Calculated properties

Q: What does transition-state theory on optB88-vdW//r2SCAN+rVV10 give for the reaction [C4H9S]* + GaCl3 → Cl* + [C4H9S]GaCl2* at a full inhibitor layer of butanethiol (bound by BuSH → C4H9S* + ½ H2; 5.9 per nm²), less one molecule per cell, on clean Mo(110) (A = 1.54 nm², P = 10 Pa) (remark: not checked against measurements; from a constrained structure, not a true saddle; other bonds change too; the top may be a constrained point on the way into the layer; with estimated vibrations)?
A: The log10 of the net rate per site in s⁻¹, ignoring competing reactions (150 °C) is -0.8, the log10 of the net rate per site in s⁻¹, ignoring competing reactions (250 °C) is -0.7 and the log10 of the net rate per site in s⁻¹, ignoring competing reactions (350 °C) is -0.6.

Task: estimate the transition-state theory on r2SCAN+rVV10 result for the reaction HfCl4 → HfCl3* + Cl* at a full inhibitor layer of 1,2,4-triazole (bound by triazole → C2H3N3*; 2.7 per nm²), less one molecule per cell, on clean W(110) (A = 1.48 nm², P = 10 Pa) (remark: not checked against measurements; an unconfirmed saddle; the product can fall back, so it assumes a further step that takes 1 s; with estimated vibrations).
Answer: log10 of the net rate per site in s⁻¹, ignoring competing reactions (150 °C) -1.3, log10 of the net rate per site in s⁻¹, ignoring competing reactions (250 °C) -1.0 and log10 of the net rate per site in s⁻¹, ignoring competing reactions (350 °C) -0.7

Task: estimate the transition-state theory on r2SCAN+rVV10 result for the reaction CoCp(CO)2 → CoC7H5O2* (in which the surface's Si-N bond parts; CoCp(CO)2 = dicarbonyl(cyclopentadienyl)cobalt) on amorphous Si₃N₄ with 4.3×10¹⁴ cm⁻² NH₂ and 4.3×10¹⁴ cm⁻² NH (A = 1.16 nm², P = 10 Pa) (remark: this method missed its lab check on sticking probabilities; its edge-sharing tetrahedra may be unusually reactive; one patch of a glass that a learned potential made; the product can fall back, so it assumes a further step that takes 1 s; the slab has a lower form; with estimated vibrations).
Answer: log10 of the net rate per site in s⁻¹, ignoring competing reactions (150 °C) -12.5, log10 of the net rate per site in s⁻¹, ignoring competing reactions (250 °C) -10.6, log10 of the net rate per site in s⁻¹, ignoring competing reactions (350 °C) -9.5 and log10 of the net rate per site in s⁻¹, ignoring competing reactions (450 °C) -10.0

Q: What does transition-state theory on r2SCAN+rVV10 give for the reaction Ru(EtCp)2 → Ru(EtCp)* + EtCp* (Ru(EtCp)2 = bis(ethylcyclopentadienyl)ruthenium) on bare a-Al₂O₃ (A = 1.11 nm², P = 10 Pa) (remark: this method missed its lab check on sticking probabilities; includes a rearrangement of the surface; one patch of a glass that a learned potential made; the product can fall back, so it assumes a further step that takes 1 s; the saddle covers only part of the step)?
A: The log10 of the net rate per site in s⁻¹, ignoring competing reactions (150 °C) is -19.7, the log10 of the net rate per site in s⁻¹, ignoring competing reactions (250 °C) is -16.0, the log10 of the net rate per site in s⁻¹, ignoring competing reactions (350 °C) is -15.3 and the log10 of the net rate per site in s⁻¹, ignoring competing reactions (450 °C) is -15.0.

Task: estimate the transition-state theory on r2SCAN+rVV10 result for the reaction O-H* + SiMe2(C2H4CF3)(NMe2) → O-SiMe2(C2H4CF3)* + HNMe2 (SiMe2(C2H4CF3)(NMe2) = (dimethylamino)dimethyl(3,3,3-trifluoropropyl)silane) on methylated amorphous SiO2 (a model of SiOCH), with 2.8 Si-CH3 and 1.4 OH per nm² (1.45 nm² cell, gas at 10 Pa) (remark: this method missed its lab check on sticking probabilities; one patch of a glass that a learned potential made; the slab may have a lower form).
Answer: log10 of the net rate per site in s⁻¹, ignoring competing reactions (150 °C) 0.1, log10 of the net rate per site in s⁻¹, ignoring competing reactions (250 °C) -0.6, log10 of the net rate per site in s⁻¹, ignoring competing reactions (350 °C) -1.1 and log10 of the net rate per site in s⁻¹, ignoring competing reactions (450 °C) -1.4

Task: estimate the transition-state theory on optB88-vdW//r2SCAN+rVV10 result for the reaction O-H* + Hf(NMe2)4 → O-Hf(NMe2)3* + HNMe2 (Hf(NMe2)4 = tetrakis(dimethylamido)hafnium) at a full inhibitor layer of butylphosphonic acid (bound by BuPO3H2 + OH* → PC4H10O3* + H2O; 3.3 per nm²) on amorphous HfO2 with 6.7 OH per nm² (1.19 nm² cell, gas at 10 Pa) (remark: not checked against measurements; from a constrained structure, not a true saddle; one patch of a glass that a learned potential made; with estimated vibrations).
Answer: log10 of the net rate per site in s⁻¹, ignoring competing reactions (150 °C) -22.9, log10 of the net rate per site in s⁻¹, ignoring competing reactions (250 °C) -19.9 and log10 of the net rate per site in s⁻¹, ignoring competing reactions (350 °C) -17.8

Task: estimate the transition-state theory on optB88-vdW//r2SCAN+rVV10 result for the reaction Hf(NEtMe)4 → Hf(NEtMe)3* + NEtMe* (Hf(NEtMe)4 = tetrakis(ethylmethylamido)hafnium) at a full inhibitor layer of ethanol (bound by EtOH → C2H5O* + ½ H2; 4.7 per nm²) on clean Cu(111) (A = 1.48 nm², P = 10 Pa) (remark: not checked against measurements; a product has no bond to the surface, and might desorb; from a constrained structure, not a true saddle; includes a rearrangement of the surface; the inhibitors move aside, over an unknown barrier; with estimated vibrations).
Answer: log10 of the net rate per site in s⁻¹, ignoring competing reactions (150 °C) -6.2, log10 of the net rate per site in s⁻¹, ignoring competing reactions (250 °C) -6.3 and log10 of the net rate per site in s⁻¹, ignoring competing reactions (350 °C) -7.6

Q: What does transition-state theory on HSE06-D3(BJ)//r2SCAN+rVV10 give for the reaction [C2H5O]* + MoO2Cl2 → Cl* + [C2H5O]MoO2Cl at a full inhibitor layer of ethanol (bound by EtOH + OH* → C2H5O* + H2O; 4.5 per nm²), less one molecule per cell, on hydroxylated ZrO₂(1̄11) in the monoclinic phase, with 4.5 bridging OH/nm² (A = 1.33 nm², P = 10 Pa) (remark: not checked against measurements; no saddle was found; the products lie above the transition state; with estimated vibrations)?
A: The log10 of the net rate per site in s⁻¹, ignoring competing reactions (250 °C) is 1.2, the log10 of the net rate per site in s⁻¹, ignoring competing reactions (400 °C) is 4.1 and the log10 of the net rate per site in s⁻¹, ignoring competing reactions (550 °C) is 4.1.

Q: What does transition-state theory on r2SCAN+rVV10 give for the reaction Ru(cymene)(chd) → C16H21Ru* + H* (by C-H scission; Ru(cymene)(chd) = (1,3-cyclohexadiene)(p-cymene)ruthenium) at a full inhibitor layer of acetic acid (bound by AcOH → C2H3O2* + ½ H2; 7.6 per nm²), less one molecule per cell, on bare Ru(0001) (1.57 nm² cell, gas at 10 Pa) (remark: not checked against measurements; assumes that the H is carried off; with estimated vibrations)?
A: The log10 of the net rate per site in s⁻¹, ignoring competing reactions (150 °C) is -11.6, the log10 of the net rate per site in s⁻¹, ignoring competing reactions (250 °C) is -9.9 and the log10 of the net rate per site in s⁻¹, ignoring competing reactions (350 °C) is -8.8.

Q: What does transition-state theory on rev-vdW-DF2//r2SCAN+rVV10 give for the reaction Ru(dmpd)2 → C14H21Ru* + H* (by C-H scission; Ru(dmpd)2 = bis(2,4-dimethylpentadienyl)ruthenium) on Cu₂O(100) with 5.6 bridging OH/nm² (model of native copper oxide) (A = 1.43 nm², P = 10 Pa) (remark: this method missed its lab check on sticking probabilities; a by-product's leaving isn't counted; the product can fall back, so it assumes a further step that takes 1 s; with estimated vibrations)?
A: The log10 of the net rate per site in s⁻¹, ignoring competing reactions (150 °C) is -19.8, the log10 of the net rate per site in s⁻¹, ignoring competing reactions (250 °C) is -18.7, the log10 of the net rate per site in s⁻¹, ignoring competing reactions (350 °C) is -17.9 and the log10 of the net rate per site in s⁻¹, ignoring competing reactions (450 °C) is -17.3.

Q: What does transition-state theory on optB88-vdW//r2SCAN+rVV10 give for the reaction MoO2Cl2 → MoO2Cl2* (between the inhibitors) at a full inhibitor layer of aniline (bound by aniline → C6H6N* + ½ H2; 4.5 per nm²) on bare TiN(100) (1.78 nm² cell, gas at 10 Pa) (remark: not checked against measurements; from a constrained structure, not a true saddle; its electronic state is in doubt; the top may be a constrained point on the way into the layer; with estimated vibrations)?
A: The log10 of the net rate per site in s⁻¹, ignoring competing reactions (250 °C) is -8.4, the log10 of the net rate per site in s⁻¹, ignoring competing reactions (400 °C) is -6.6 and the log10 of the net rate per site in s⁻¹, ignoring competing reactions (550 °C) is -5.4.

Task: estimate the transition-state theory on rev-vdW-DF2//r2SCAN+rVV10 result for the reaction SiCl4 → SiCl3* + Cl* (opening one of the surface's Si-Si bonds) on silicon (100) surface, 2×1 dimer reconstruction, with one hydrogen atom on each dimer atom (A = 1.18 nm², P = 10 Pa) (remark: this method missed its lab check on sticking probabilities; other bonds change too; with estimated vibrations).
Answer: log10 of the net rate per site in s⁻¹, ignoring competing reactions (150 °C) -19.9, log10 of the net rate per site in s⁻¹, ignoring competing reactions (250 °C) -16.1, log10 of the net rate per site in s⁻¹, ignoring competing reactions (350 °C) -13.4 and log10 of the net rate per site in s⁻¹, ignoring competing reactions (450 °C) -11.7

Task: estimate the transition-state theory on optB88-vdW//r2SCAN+rVV10 result for the reaction Ru(chd)(CO)3 → RuC9H8O3* (in which its Ru-C bond parts; Ru(chd)(CO)3 = tricarbonyl(1,3-cyclohexadiene)ruthenium) on clean Pt(111) (A = 1.07 nm², P = 10 Pa) (remark: r2SCAN+rVV10 missed its lab check on sticking probabilities; its electronic state is in doubt; the adsorbed molecule has a nearly broken bond; the saddle may be that of another motion; with estimated vibrations).
Answer: log10 of the net rate per site in s⁻¹, ignoring competing reactions (150 °C) -9.0, log10 of the net rate per site in s⁻¹, ignoring competing reactions (250 °C) -4.7, log10 of the net rate per site in s⁻¹, ignoring competing reactions (350 °C) -1.9 and log10 of the net rate per site in s⁻¹, ignoring competing reactions (450 °C) -0.7

Task: estimate the transition-state theory on r2SCAN+rVV10 result for the reaction O-H* + MoCl5 → O-MoCl4* + HCl on OH/4H-SiC(0001) (one OH on every first-layer Si) (A = 0.98 nm², P = 10 Pa) (remark: this method missed its lab check on sticking probabilities; a higher saddle may lie on the way; on the hexagonally stacked one of this polytype's two terraces).
Answer: log10 of the net rate per site in s⁻¹, ignoring competing reactions (150 °C) -4.7, log10 of the net rate per site in s⁻¹, ignoring competing reactions (250 °C) -4.3, log10 of the net rate per site in s⁻¹, ignoring competing reactions (350 °C) -4.0 and log10 of the net rate per site in s⁻¹, ignoring competing reactions (450 °C) -3.7

Q: What does transition-state theory on rev-vdW-DF2//r2SCAN+rVV10 give for the reaction CoCp2 → C10H9Co* + H* (by C-H scission; CoCp2 = bis(cyclopentadienyl)cobalt) at a full inhibitor layer of aniline (bound by aniline → C6H6N* + ½ H2; 2.0 per nm²), less one molecule per cell, on clean Co(0001) (A = 1.47 nm², P = 10 Pa) (remark: not checked against measurements; an unconfirmed saddle; assumes that the H is carried off; its electronic state is in doubt; with estimated vibrations)?
A: The log10 of the net rate per site in s⁻¹, ignoring competing reactions (150 °C) is 4.3, the log10 of the net rate per site in s⁻¹, ignoring competing reactions (250 °C) is 4.2 and the log10 of the net rate per site in s⁻¹, ignoring competing reactions (350 °C) is 4.2.

Q: What does transition-state theory on HSE06-D3(BJ)//r2SCAN+rVV10 give for the reaction O-H* + butanal → O-(butanal·H)* on a-TiO₂ with an OH site density of 4.1 sites/nm² (A = 1.46 nm², P = 10 Pa) (remark: r2SCAN+rVV10 missed its lab check on sticking probabilities; one patch of a glass that a learned potential made; the product can fall back, so it assumes a further step that takes 1 s)?
A: The log10 of the net rate per site in s⁻¹, ignoring competing reactions (150 °C) is -3.7, the log10 of the net rate per site in s⁻¹, ignoring competing reactions (250 °C) is -5.5, the log10 of the net rate per site in s⁻¹, ignoring competing reactions (350 °C) is -6.9 and the log10 of the net rate per site in s⁻¹, ignoring competing reactions (450 °C) is -7.9.